First-principles data

Crystal  Method  Remark  Binding energy of the free neutral atom to the sheet (positive if bound) [eV]
single Ti atom adsorbed on free-standing monolayer 2H-WSe2 under −2% biaxial strain  r2SCAN+rVV10  the same atoms are lower as another defect; not checked against measurements  1.53
interstitial manganese within the layer of free-standing single-layer 2H-MoTe2  rev-vdW-DF2  not checked against measurements  2.87